Computed values

HfZrO4 (hafnium zirconium oxide) [Pc], Ga replacing Hf neighboring Ga replacing Hf (GaHf–GaHf), polar orthorhombic phase, Hf and Zr in alternate (001) planes, charge -1, spin 1/2, about C1 symmetry, nucleus: Hf with 7 O at 2.04 to 2.31 Å, 3.6 Å from the atom with the most spin by PBEsol on HSE06 geometries (remark: this charge is never the stable one; the isotropic part lacks core polarization) => A_iso(¹⁷⁷Hf) -9.16 MHz, axial part (A∥ − A_iso)/2 of the ¹⁷⁷Hf hyperfine tensor 0.59 MHz
HfO2 (hafnium oxide) [Pca21], Y replacing Hf neighboring Ta replacing Hf (YHf–TaHf), charge -1, spin 1/2, about C1 symmetry, nucleus: Hf with 7 O at 2.04 to 2.23 Å, 3.45 Å from the atom with the most spin by DD-PBE0 on HSE06 geometries (remark: hardly checked against measurements for such a metal; the electron may be partly the host's own; the isotropic part lacks core polarization) => A_iso(¹⁷⁷Hf) 15.9 MHz, axial part (A∥ − A_iso)/2 of the ¹⁷⁷Hf hyperfine tensor -0.33 MHz